DFT results

Task: estimate the r2SCAN meta-GGA result for orthorhombic AgMoNaO4 (space group #62).
Answer: strongest infrared line wavenumber 809 cm^-1, infrared intensity I_IR of the strongest IR-active phonon 1180 km/mol, combined IR intensity of all vibrational modes 3331 km/mol and highest infrared-active longitudinal optical mode frequency 904 cm^-1

Q: What does r2SCAN meta-GGA give for tetragonal GeN4SiZn2 (space group #82)?
A: The strongest infrared line wavenumber is 647 cm^-1, the infrared intensity I_IR of the strongest IR-active phonon is 2327 km/mol, the combined IR intensity of all vibrational modes is 7556 km/mol and the highest infrared-active longitudinal optical mode frequency is 936 cm^-1.

Task: estimate the r2SCAN meta-GGA result for RbH3P2O6 (space group P-1).
Answer: strongest infrared line wavenumber 1822 cm^-1, infrared intensity I_IR of the strongest IR-active phonon 5375 km/mol, combined IR intensity of all vibrational modes 21574 km/mol and highest infrared-active longitudinal optical mode frequency 2946 cm^-1

Task: estimate the r2SCAN meta-GGA result for monoclinic BiKP2S6 (space group #4).
Answer: strongest infrared line wavenumber 660 cm^-1, infrared intensity I_IR of the strongest IR-active phonon 562 km/mol, combined IR intensity of all vibrational modes 3333 km/mol and highest infrared-active longitudinal optical mode frequency 678 cm^-1

Q: What does r2SCAN meta-GGA give for Pb4Zr3TiO12 (space group Pm)?
A: The strongest infrared line wavenumber is 498 cm^-1, the infrared intensity I_IR of the strongest IR-active phonon is 2849 km/mol, the combined IR intensity of all vibrational modes is 28683 km/mol and the highest infrared-active longitudinal optical mode frequency is 774 cm^-1.

Task: estimate the r2SCAN meta-GGA result for monoclinic BaBeFO4P (space group #9).
Answer: strongest infrared line wavenumber 1015 cm^-1, infrared intensity I_IR of the strongest IR-active phonon 602 km/mol, combined IR intensity of all vibrational modes 4937 km/mol and highest infrared-active longitudinal optical mode frequency 1155 cm^-1

Q: What does r2SCAN meta-GGA give for tetragonal Cu2S?
A: The strongest infrared line wavenumber is 297 cm^-1, the infrared intensity I_IR of the strongest IR-active phonon is 148 km/mol, the combined IR intensity of all vibrational modes is 322 km/mol and the highest infrared-active longitudinal optical mode frequency is 326 cm^-1.

Task: estimate the r2SCAN meta-GGA result for orthorhombic CdO2Zn (space group #36).
Answer: strongest infrared line wavenumber 326 cm^-1, infrared intensity I_IR of the strongest IR-active phonon 664 km/mol, combined IR intensity of all vibrational modes 2256 km/mol and highest infrared-active longitudinal optical mode frequency 544 cm^-1

Task: estimate the r2SCAN meta-GGA result for trigonal O6PdTeZn (space group #163).
Answer: strongest infrared line wavenumber 530 cm^-1, infrared intensity I_IR of the strongest IR-active phonon 3201 km/mol, combined IR intensity of all vibrational modes 5385 km/mol and highest infrared-active longitudinal optical mode frequency 694 cm^-1

Q: What does r2SCAN meta-GGA give for rhombohedral InS6Sc3 (space group #146)?
A: The strongest infrared line wavenumber is 265 cm^-1, the infrared intensity I_IR of the strongest IR-active phonon is 2766 km/mol, the combined IR intensity of all vibrational modes is 8478 km/mol and the highest infrared-active longitudinal optical mode frequency is 392 cm^-1.

Q: What does r²SCAN and HSE06 give for monoclinic Ag2F14ZnZr2 (space group #12)?
A: The strongest infrared line wavenumber is 452 cm^-1, the infrared intensity I_IR of the strongest IR-active phonon is 1178 km/mol, the combined IR intensity of all vibrational modes is 8030 km/mol and the highest infrared-active longitudinal optical mode frequency is 666 cm^-1.

Task: estimate the r2SCAN meta-GGA result for Tl2Cr2O7 (space group P-1).
Answer: strongest infrared line wavenumber 784 cm^-1, infrared intensity I_IR of the strongest IR-active phonon 1986 km/mol, combined IR intensity of all vibrational modes 5861 km/mol and highest infrared-active longitudinal optical mode frequency 1011 cm^-1

Q: What does PBEsol+U give for orthorhombic O4TaTi (space group #65)?
A: The strongest infrared line wavenumber is 242 cm^-1, the infrared intensity I_IR of the strongest IR-active phonon is 2398 km/mol, the combined IR intensity of all vibrational modes is 9035 km/mol and the highest infrared-active longitudinal optical mode frequency is 800 cm^-1.

Q: What does r²SCAN+U and HSE06 give for triclinic FeMgO7P2 (space group #2)?
A: The strongest infrared line wavenumber is 1101 cm^-1, the infrared intensity I_IR of the strongest IR-active phonon is 1378 km/mol, the combined IR intensity of all vibrational modes is 8168 km/mol and the highest infrared-active longitudinal optical mode frequency is 1249 cm^-1.

Task: estimate the r2SCAN meta-GGA result for tetragonal As5Co5Nb4 (space group #82).
Answer: strongest infrared line wavenumber 291 cm^-1, infrared intensity I_IR of the strongest IR-active phonon 3494 km/mol, combined IR intensity of all vibrational modes 9104 km/mol and highest infrared-active longitudinal optical mode frequency 345 cm^-1

Q: What does PBEsol+U give for α-Fe2O3 (space group #167)?
A: The strongest infrared line wavenumber is 276 cm^-1, the infrared intensity I_IR of the strongest IR-active phonon is 2146 km/mol, the combined IR intensity of all vibrational modes is 5676 km/mol and the highest infrared-active longitudinal optical mode frequency is 619 cm^-1.

Q: What does r2SCAN meta-GGA give for Ca3MgS4 (space group P4/mmm)?
A: The strongest infrared line wavenumber is 256 cm^-1, the infrared intensity I_IR of the strongest IR-active phonon is 1076 km/mol, the combined IR intensity of all vibrational modes is 3897 km/mol and the highest infrared-active longitudinal optical mode frequency is 389 cm^-1.

Task: estimate the r²SCAN+rVV10 and r²SCAN result for tetragonal AlBiCu2Se4 (space group #121).
Answer: strongest infrared line wavenumber 329 cm^-1, infrared intensity I_IR of the strongest IR-active phonon 815 km/mol, combined IR intensity of all vibrational modes 1561 km/mol and highest infrared-active longitudinal optical mode frequency 368 cm^-1

Q: What does r2SCAN meta-GGA give for rhombohedral CaMgS2 (space group #166)?
A: The strongest infrared line wavenumber is 233 cm^-1, the infrared intensity I_IR of the strongest IR-active phonon is 1333 km/mol, the combined IR intensity of all vibrational modes is 2042 km/mol and the highest infrared-active longitudinal optical mode frequency is 379 cm^-1.

Task: estimate the r2SCAN meta-GGA result for MgB7 (space group Imma).
Answer: strongest infrared line wavenumber 991 cm^-1, infrared intensity I_IR of the strongest IR-active phonon 281 km/mol, combined IR intensity of all vibrational modes 1632 km/mol and highest infrared-active longitudinal optical mode frequency 1010 cm^-1

Task: estimate the r2SCAN meta-GGA result for orthorhombic GeO2 (space group #40).
Answer: strongest infrared line wavenumber 842 cm^-1, infrared intensity I_IR of the strongest IR-active phonon 410 km/mol, combined IR intensity of all vibrational modes 1772 km/mol and highest infrared-active longitudinal optical mode frequency 968 cm^-1

Task: estimate the r²SCAN+U and HSE06 result for tetragonal CoCr4MgO8 (space group #119).
Answer: strongest infrared line wavenumber 474 cm^-1, infrared intensity I_IR of the strongest IR-active phonon 4295 km/mol, combined IR intensity of all vibrational modes 9352 km/mol and highest infrared-active longitudinal optical mode frequency 729 cm^-1

Task: estimate the r2SCAN meta-GGA result for cubic GeIn7IrO8 (space group #216).
Answer: strongest infrared line wavenumber 364 cm^-1, infrared intensity I_IR of the strongest IR-active phonon 7317 km/mol, combined IR intensity of all vibrational modes 12919 km/mol and highest infrared-active longitudinal optical mode frequency 667 cm^-1

Q: What does r²SCAN+rVV10 and r²SCAN give for 3R-Cl2Zr?
A: The strongest infrared line wavenumber is 258 cm^-1, the infrared intensity I_IR of the strongest IR-active phonon is 88.8 km/mol, the combined IR intensity of all vibrational modes is 114 km/mol and the highest infrared-active longitudinal optical mode frequency is 351 cm^-1.